First-principles data

At the rVV10 level, C6H8I4Hg2N2 (P-1) shows an effective mass of electrons of 0.82 m_e. At the MS-B86bl level, Ga3Ca2Sr2GeN4 (Pm) (remark: doubtful: it includes the strain energy of another functional's geometry) shows a ΔH_f of -0.6 eV atom⁻¹. According to DFT (r2SCAN), TiBi2FeO6 (titanium bismuth iron oxide) (R-3) ((0001)-plane biaxial strain: +1.5%) has a magnetization M of 0.4 μ_B/atom. At the SevenNet-0 (machine-learned potential) level, BaBi2PdO5 (barium bismuth palladium oxide) (P4/mbm) shows a ΔH_f of -1.4 eV atom⁻¹. According to HSE06+D3(BJ), TiNb3S8 (titanium niobium sulfide) (P-3m1) has a theoretical band gap E_g of 0.0 eV. According to N12, cubic BiAlO3 has an average volume per atom of 10 Å3/atom. According to PET-OMat-S (machine-learned potential), the Ag-Co compound Ag7Co3 (C2/m) (remark: without LO-TO splitting) has a top zone-centre optical mode of 222 1/cm. According to hybrid DFT (HSE06), BaBi2Ga2O7 (barium bismuth gallium oxide) (R32) has a ΔH_f of -1.8 eV atom⁻¹.